Task: estimate the PBEsol result for ordered Hf<sub>0.5</sub>Ti<sub>0.5</sub>O<sub>2</sub> (space group Pmmn, orthorhombic) (at 8 GPa).
Answer: longest distance from O to its first shell of neighbours 2.003 Å and change in volume -3.809 %

Q: What does PBE give for GeHf2O6 (space group C2) (+1.2% biaxial strain in the (100) plane)?
A: The longest distance from O to its first shell of neighbours is 1.952 Å and the strain normal to the (100) plane is 0.312 %.

Task: estimate the PBE result for LaNaO<sub>6</sub>Ru<sub>2</sub> (space group Amm2, orthorhombic).
Answer: longest distance from O to its first shell of neighbours 2.072 Å

Task: estimate the PBE result for GaInO<sub>3</sub> (space group Cm, monoclinic) (-1.2% uniaxial strain along [010]) (remark: doubtful: the result may have an error that comes from the set-up or the analysis).
Answer: longest distance from O to its first shell of neighbours 2.212 Å

Q: What does PBEsol give for ordered W<sub>0.5</sub>Mo<sub>0.5</sub>O<sub>3</sub> (space group P2<sub>1</sub>/m, monoclinic) (-1.5% biaxial strain in the (001) plane)?
A: The longest distance from O to its first shell of neighbours is 1.896 Å and the strain normal to the (001) plane is 1.262 %.

Q: What does PBE give for CdZn2O3 (space group Cmc21)?
A: The longest distance from O to its first shell of neighbours is 2.243 Å.

Task: estimate the LDA result for CuFeV4O12 (space group P-1) (+1% uniaxial strain along [100]).
Answer: longest distance from O to its first shell of neighbours 2.004 Å and mean transverse strain 0.124 %

Q: What does PBEsol give for O<sub>4</sub>TiW (space group Pnc2, orthorhombic) (-2.4% uniaxial strain along [100])?
A: The longest distance from O to its first shell of neighbours is 2.071 Å and the mean transverse strain is 0.737 %.